First-principles data

Task: estimate the r2SCAN on HSE06 geometries result for a Ga-on-As antisite in GaAs (charge +1, spin 3/2, about Td symmetry, nucleus: As with 4 Ga at 2.45 Å, 8.03 Å from the atom with the most spin, mean of 12 alike) (remark: the ground state is unsure; the isotropic part lacks core polarization; in a test radical the isotropic part was over 25% off the all-electron value).
Answer: isotropic ⁷⁵As hyperfine coupling a 6.04 MHz and axial ⁷⁵As hyperfine coupling b (A∥ = a + 2b) 2.24 MHz